DFT results

bare Ge(100) in the p(2×2) buckled-dimer reconstruction, C atom (bonded to H and 2 C; C-C 1.36 to 1.48 Å) of intact adsorbed Pt(MeCp)Me3, adsorbed at a surface density of 0.78 × 10¹⁴ per cm² / r2SCAN on r2SCAN+rVV10 geometries (remark: partly dissociated, with a bond stretched by over 18%; at best metastable, as a reacted form is lower) / net Bader charge of the carbon atom in the ground state 0.00 e
Ru(0001) fully covered with fcc-site H, C atom (in a molecule with no bond to the surface; bonded to 3 H and O; 3.7 Å above the adsorbate-free surface's top heavy atom; one of 3 alike) of intact adsorbed Hf(OMe)4, adsorbed at a surface density of 0.99 × 10¹⁴ per cm² / r2SCAN on r2SCAN+rVV10 geometries / net Bader charge of the carbon atom in the ground state 0.59 e
H_i near the Al$_2$SiO$_5$/GaN(0001) interface, 2.3 Å into amorphous Al$_2$SiO$_5$ from interface 2, N face (000$\bar{1}$) of GaN against Al$_2$SiO$_5$, bonded to 2 O at charge +1 and to 1 Al at charge -1 / TASK (remark: one site in one model; a metastable level in HSE06; the H stays a proton, with its electrons on the stack's own atoms; the same calculation in HSE06 missed its lab check) / (0/-1) charge transition level above the VBM of GaN 0.58 eV
bare β-Si3N4(0001), C atom (in C8H12Pt; bonded to H and 2 C, and to N of the surface) of reacted Pt(MeCp)Me3 (split into C9H15Pt (on N and Si) and H (on N)), coverage 0.67 per nm² / r2SCAN+rVV10 (remark: the surface is metastable, as it has a lower form; other products may be lower) / d(C–H) 1.10 Å / minimum C–C bond length 1.51 Å / largest bond length d(C–C) 1.56 Å / C–N bond length to the surface 1.48 Å / vertical offset Δz from the highest non-H atom of the pre-adsorption surface 1.1 Å
anatase titania (I4$_1$/amd, no. 141), Al-for-Ti substitution, spin-polarized, total moment 1 μB at charge state 0 and 0 μB at charge state -1 / r2SCAN (remark: the same atoms are lower as another defect; from an extrapolated curve; such values missed their lab check) / relaxation energy in charge state 0, from the equilibrium geometry of charge state -1 0.69 eV / Huang–Rhys factor in charge state 0, starting from the geometry of charge state -1 15
bare Pt(111) substrate, ordered monolayer of the carboxylic acid C19H38O2 (R-COOH → RCOO* + ½ H2, R = octadecyl) / r2SCAN+rVV10 on rev-vdW-DF2 geometries (remark: this kind of calculation missed its lab check) / grafting density giving the lowest per-molecule energy (of 3.75, 4.28 and 5) 4.28 molecules/nm²
amorphous InGaZnO_x (In/Ga/Zn molar ratio 1/2/1), O atom (bonded to 2 In and 1 Ga at 2.04 to 2.16 Å), defect-free quenched configuration #8 / LAK on r2SCAN geometries (remark: such values missed their lab check; a learned potential made the glass) / electric quadrupole coupling constant C_Q of the O-17 nucleus 5.66 MHz
zinc-blende gallium antimonide, Se-for-Sb substitution / r2SCAN+rVV10 with HSE06 band edges (remark: a further charge may be stable; this method missed its lab check) / upper limit of the stable charge-state range 1 e / lower end of the stable charge-state range 0.00 e
interstitial H near the interface of HfO2 on In-terminated InP(001), 6.2 Å into the InP from interface 2, the lower cation-terminated (001) face of InP against HfO2, bonded to 1 P at charge +1, bonded to 1 In at charge -1 / r2SCAN (remark: one site in one model; its depth differs with its charge; the same calculation in HSE06 missed its lab check) / Hubbard U of the defect level, U_eff, with q = 0 as the middle charge state -0.68 eV
amorphous InGaZnO_x (In/Ga/Zn molar ratio 2/1/2), In atom (bonded to 6 O; 3.73 Å from the defect) at an O vacancy holding one H (charge -1; as H on metal; the missing O was bonded to 1 In, 1 Ga and 1 Zn; nearest metals Ga at 1.5 Å, Zn at 1.9 Å, In at 2.0 Å, Zn at 3.4 Å and Zn at 3.7 Å) / LAK on r2SCAN geometries (remark: such values missed their lab check, which had only other elements; a learned potential made the glass; it may ionize in a larger cell; metals trap two of the electrons, and in HSE06 such forms are almost never as stable as charge +1) / ¹¹⁵In quadrupolar coupling constant C_Q 177 MHz
HfZrO4 (Pc), Al on Hf's site next to F on O's site, polar orthorhombic phase, Hf and Zr in alternate (001) planes, charge -2, on the O site with 2 Hf at 2.04 to 2.13 Å and 1 Zr at 2.17 Å / r2SCAN / Bader charge of one O atom 2.1 Å from the defect center -1.40 e / Bader charge of one O atom 2.2 Å from the defect center -1.41 e / Bader charge of one O atom 2.3 Å from the defect center -1.42 e / Bader charge of one O atom 2.5 Å from the defect center -1.43 e / Bader charge of one O atom 2.7 Å from the defect center -1.28 e / Bader charge of one O atom 2.9 Å from the defect center (lower value of the 2 types at that distance) -1.41 e
clean AlN(10$\bar{1}$0), Xe atom (bonded to Al of the surface) of reacted XeF2 (split into Xe (on Al) and 2 × F (on Al)), adsorbed at a surface density of 1.08 × 10¹⁴ per cm² / r2SCAN ΔSCF on r2SCAN+rVV10 geometries (remark: its lab check passed, but had no case like this; other products may be lower) / Xe 3d5/2 binding energy (referenced to the vacuum level of the adsorbate-free surface, calibrated to one measured line) 675.62 eV
amorphous ternary oxide containing gallium and zinc in a mole ratio of 1 to 1, Ga atom (neighbours O at 1.82, 1.84, 1.90 and 1.95 Å; nearest metal Ga at 3.06 Å; 2.1 Å from the defect) at an O vacancy (charge +2; the missing O was bonded to 2 Ga and 1 Zn; nearest metals Zn at 2.1 Å, Ga at 2.1 Å, Ga at 2.5 Å, Ga at 3.1 Å and Ga at 3.7 Å) / LAK on r2SCAN geometries (remark: such values missed their lab check; a learned potential made the glass; includes a lasting rearrangement of the glass) / NQCC C_Q for Ga-71 25.3 MHz / quadrupolar asymmetry 0.58
bare Cu2O(111), Cl atom (bonded to Cu of the surface) of reacted SiH2Cl2 (split into ClH2Si (on Cu and O) and Cl (on Cu)), coverage 0.81 per nm² / HSE06 ΔSCF on r2SCAN+rVV10 geometries (remark: not checked against measurements; another termination may be more stable; the surface is metastable, as it has a lower form; includes a rearrangement of the slab; other products may be lower) / Cl 2p3/2 binding energy minus that of Cl bonded to Si in gaseous SiH$_2$Cl$_2$ -3.10 eV
reaction Rh(acac)(cod)* + O* → Rh(cod)* + CH3C(O)2CHC(CH3)O* on Rh(111) precovered with 7.6 O per nm², 1.57 nm² cell, acac: acetylacetonate, cod: 1,5-cyclooctadiene / r2SCAN+rVV10//rev-vdW-DF2 (remark: the same calculation in rev-vdW-DF2 missed its lab check on clean surfaces' barriers; the layer rearranges into a higher form than its reference, and a lower one may exist; the layer has a lower arrangement that the search missed; the barrier may be too high, as the path starts above the reactants' lowest state; the search may have missed a lower arrangement of the layer; the barrier may be too low, as DFT didn't follow the whole path; DFT didn't follow the whole path; the slab's lower magnetic state isn't used) / E$_a$ relative to separately adsorbed reactants 1.70 eV
Sb at the coincidence interface of Mo(001) with TiN(001), one solute atom per 0.79 nm², matched at 8:9 surface cells, rotated by 45°, TiN strained by -0.7% and -0.7% / r2SCAN (remark: not checked against measurements; an idealized interface, with no sites tried inside the TiN) / solute free-surface segregation energy, Mo fracture surface vs bulk Mo substitutional site (negative if favourable) -3.72 eV